DFT results

## Au3Li (space group Pm-3m), (111) surface, 4.6 Å film
DFT-LDA results
remark: doubtful: it includes the strain energy of another functional's geometry
surface energy: 1.09 J m-2

## ZrVS4 (space group Pc)
DFT (PBEsol) results
largest local spin magnetic moment μ_spin: 1.098 μB

## ordered Ge0.25Si0.75O2 (space group #65), Al atom occupying a Si lattice site (site 1 of 2), 1 of 6 replaced
MACE-MPA-0+D3(BJ) (machine-learned potential) results
substitution energy: 0.49 eV

## HfGeSi4N8 (space group #160)
DFT (PBE) results
electron band mass: 0.34 mₑ

## cubic hafnium(IV) nitride (space group #220), C atom occupying a N lattice site, 1 of 16 replaced
MACE-MPA-0+D3(BJ) (machine-learned potential) results
substitution energy: 3.17 eV

## ordered Sn0.5Si0.5O2 (space group #113)
HSE06@PBE results
theoretical bandgap: 4.18 eV

## cubic antiperovskite Na3OCl, Se atom occupying a Cl lattice site, 1 of 8 replaced
r2SCAN meta-GGA results
lattice parameter a: 4.471 Å
avg. dopant–NN distance (12 neighbors): 3.093 Å
relative change in mean atomic volume: 0.903 %

## zinc dichloride (ZnCl2) (space group #122), (110) surface, slab thickness = 8.3 Å
DFT (PBE) results
average nearest-neighbour interatomic distance: 2.229 Å
extent of the slab's atomic coordinates along the surface normal: 7.668 Å
minimum distance between any two atoms: 2.118 Å

## Bi2Sb2S3Se3 (space group Cm)
DFT-LDA results
remark: doubtful: the gap is so narrow that the bands may be inverted
mh* (harmonic average over directions): 0.336 mₑ

## orthorhombic SRO
DFT (PBE) results
theoretical bandgap: 0.00 eV
experimental value: band gap 0 eV (a metal, no gap)

## Ti2ZrPb3O9 (space group #99), neutral Pb vacancy defect (site 3 of 3), 30 atoms per supercell
DFT-LDA results
remark: doubtful
total spin magnetic moment of the cell: 0.446 μB
largest local spin magnetic moment μ_spin: 0.049 μB

## ordered Hf0.5Zr0.5Al3 (space group #63)
PW91 results
remark: doubtful: it includes the strain energy of another functional's geometry
mixing enthalpy with respect to Fmmm ZrAl3 and Fmmm HfAl3: 0.116 meV atom⁻¹

## ordered Ba0.75Ca0.25TiO3 (space group #229)
DFT (PBE) results
average volume per atom: 12.7 A^3/atom

## sodium tetrathiostannate (Na4SnS4) (space group #114)
SevenNet-l3i5+D3(BJ) (machine-learned potential) results
average volume per atom: 22.9 A^3/atom

## hexagonal diamond silicon, (0001) surface, H-capped slab of thickness 15.9 Å
DFT (PBE) results
slab thickness between the outermost non-H nuclei: 13.48 Å
minimum interatomic distance excluding H atoms: 2.355 Å

## ordered Ge1.5Si1.5N4 (space group #5), In atom occupying a Si lattice site (site 1 of 2), 1 of 6 replaced
mBJ results
total spin magnetic moment of the cell: 1 μB
largest local spin magnetic moment μ_spin: 0.216 μB

## Li4Ag2InBi (space group R3m), (11-20) surface, 9.3 Å film
DFT (PBEsol) results
electron work function: 3.92 eV

## Li3Ga2AlS6 (space group C2/m)
DFT (PBEsol) results
remark: doubtful
electron band mass: 0.49 mₑ

## Si2CO6 (space group #5)
HSE06@PBE results
theoretical largest energy gap near the Fermi level: 8.130 eV
theoretical electronic gap between occupied and empty levels: 8.130 eV

## B20 iron monosilicide, (001) surface, slab thickness = 8.8 Å
DFT (PBEsol) results
remark: doubtful
surface energy: 2.70 J m-2

## TaHfO4 (space group #123), (101) surface, slab thickness = 8.6 Å
PW91 results
N(E) within ~0.2 eV of EF: 0.692 states/eV per atom

## ordered InSe0.75S0.25 (space group #12)
PET-MAD-S 1.6+D3(BJ) (machine-learned potential) results
average volume per atom: 28.7 A^3/atom

## InSbSeTe2 (space group R3m), sheet, 3 layers
DFT-LDA results
remark: doubtful
electron work function: 4.58 eV

## ordered Sn0.2Ge0.4Si0.4 (space group #8)
DFT-LDA results
theoretical electronic gap between occupied and empty levels: 0.151 eV